DFT results

Calculations on Li5PS (space group P4/mmm) with BEEF-vdW yield a CBM effective mass of 0.51 m0.
With HSE06, we obtain for LaPo (space group Fm-3m) an average DOS within approximately ±0.4 eV of the Fermi level of 0.671 states/eV per atom and a highest zone-center phonon frequency of the computed cell of 129.6 cm⁻¹.
Calculations on Cu4SeO (space group P-43m) with PBEsol yield a highest zone-center phonon frequency of the computed cell of 604.3 cm⁻¹.
Calculations on Rb4H2O2BrCl (space group Pm) with PBEsol (remark: doubtful) yield a hole effective mass mh* harmonically averaged over directions of 9.280 m0.